r2SCAN meta-GGA run on a-InGaZnO4 (cooling rate 3 K/ps), O atom (neighbours Ga at 1.96 Å (which has 5 O), Zn at 2.04 Å (4 O), Zn at 2.10 Å (5 O), In at 2.17 Å (6 O); 2.57 Å from the defect) at interstitial H (charge 0; as H on metal; nearest metals Zn at 1.7 Å, Zn at 1.8 Å, Ga at 2.9 Å, Zn at 3.4 Å and Zn at 3.5 Å) (remark: a learned potential made the glass; this form is never the stable one in HSE06) finished: spin-up minus spin-down s-electron count in the atomic PAW sphere = 0.002 electrons, p-projected spin density integrated over the atomic PAW sphere = 0.056 electrons